4H-SiC (P63mc) with Bi on 2.78% of the C sites (1.3×10²¹ cm⁻³), periodic array of neutral dopants, site beside 4 Si (hexagonal), at the undoped r2SCAN lattice, site symmetry 3m, no spin-orbit coupling; HSE06 on r2SCAN geometries (remark: not checked against measurements; another form is close in energy, and other methods may prefer it; unreliable, as the coarse k-mesh may polarize the carriers falsely; dopant states pin the Fermi level, so the carrier count is an estimate); minority-minus-majority spin splitting of the conduction band minimum (CBM) 0.084 eV